Simulation summary

Within LAK on r2SCAN geometries, an O atom (bonded to 1 In and 3 Zn; to 2 In and 1 Zn without the defect; 3.42 Å from the defect) at interstitial H (charge -1; as a hydroxyl; nearest metals Ga at 2.5 Å, Zn at 2.7 Å, In at 3.0 Å, In at 3.2 Å and Zn at 3.6 Å) in a-InGaZnO4 (remark: such values missed their lab check; a learned potential made the glass; metals trap two of the electrons, and in HSE06 such forms are almost never as stable as charge +1; includes a lasting rearrangement of the glass) is found to have a ¹⁷O quadrupolar coupling constant C_Q of -1.80 MHz.